Crystal & Symmetry & Functional & Result \\
\hline
Ni2PdGe & P4/mmm & r2SCAN meta-GGA & E_f -0.2 eV/atom \\
Ba13Ca2 & P-1 & r2SCAN meta-GGA & PDOS(EF) of barium 5d orbitals per eV per atom of Ba 0.83; PDOS(EF) of calcium 3d orbitals per eV per atom of Ca 0.43 \\